At the harmonic transition-state theory on rev-vdW-DF2 level, CH₂NH* → CH₂N* + H* on Ir(111) (remark: this method missed its lab check on barriers) shows a decadic logarithm of the forward rate coefficient in s⁻¹ at 200 °C of 1.7, a decadic logarithm of the forward rate coefficient in s⁻¹ at 300 °C of 3.8, a decadic logarithm of the forward rate coefficient in s⁻¹ at 400 °C of 5.3, a log10 of the reverse reaction rate per site in s⁻¹ at unit coverages and 300 °C of 2.4 and a log10 of the fraction of gas-phase collisions with the surface that lead to reaction at 300 °C of 0.0.
At the BEEF-vdW on rev-vdW-DF2 geometries level, an ordered monolayer of the thiol C4H10S (R-SH → RS* + H*, R = butyl, H* on a surface anion) on bare monoclinic HfO₂(001) substrate (remark: this kind of calculation missed its lab check) shows a more stable of the coverages 2.53 and 3.79 by energy per molecule of 2.53 molecules/nm².
According to PBE0-D3(BJ)//ωB97X-D3(BJ), the gas-phase dissociative ionization e⁻ + In(C5Me5) → In⁺ + C5Me5 + 2 e⁻ (remark: not checked against measurements) has an Eth (thermochemical, 0 K) of 8.58 eV.
At the rev-vdW-DF2 level, a single Ti-for-Mo substitution 1.5 Å under the terminating Si plane of Mo₃Si(110) shows a signed vertical distance of Ti above the clean slab's top atoms of -1.49 angstrom, a Ti offset from the lattice site of 0.04 angstrom, a d_min(Ti–Mo) of 2.43 angstrom, a d_min(Ti–Si) of 2.64 angstrom, a Ti Bader charge of 1.04 e and a maximum host-atom displacement of 0.03 angstrom.